Simulation summary

aqueous conversion of [Mn(C3H4N2)(OH)(H2O)4]⁺ (octahedral, sextet, ligand bound by 1 ring N, protonated at ring N) to [Mn(C3H4N2)(OH)(H2O)3]⁺ (trigonal bipyramidal, sextet, ligand bound by 1 ring N, protonated at ring N), balanced by liquid water; ligand, in any protonation state: pyrazole | r2SCAN-D4/SMD//B3LYP-D4 with no outer waters (remark: not checked against measurements) | standard free energy change ΔG° at 25 °C: 5.0 kJ mol⁻¹
aqueous conversion of [MoO3(C2O4)]²⁻ (distorted trigonal bipyramidal, singlet, ligand bound by 2 carboxyl O) to [MoO3(C2O4)(H2O)]²⁻ (octahedral, singlet, ligand bound by 2 carboxyl O), balanced by liquid water; ligand, in any protonation state: oxalate | r2SCAN-D4/SMD//B3LYP-D4 with no outer waters (remark: not checked against measurements) | standard free energy change ΔG° at 25 °C: 6.2 kJ mol⁻¹
aqueous conversion of [Cd(C2O4)(H2O)4] (octahedral, singlet, ligand bound by 2 carboxyl O) to [Cd(C2O4)(H2O)5] (pentagonal bipyramidal, singlet, ligand bound by 2 carboxyl O), balanced by liquid water; ligand, in any protonation state: oxalate | PBE0-D3(BJ)/SMD//B3LYP-D4 with no outer waters (remark: not checked against measurements) | standard free energy change ΔG° at 25 °C: 8.7 kJ mol⁻¹
aqueous conversion of [W(OH)3(H2O)3]⁺ (distorted octahedral, triplet) to [WO(OH)(H2O)4]⁺ (octahedral, singlet), balanced by liquid water | PBE0-D3(BJ)/SMD//B3LYP-D4 with no outer waters (remark: not checked against measurements) | standard free energy change ΔG° at 25 °C: 39.5 kJ mol⁻¹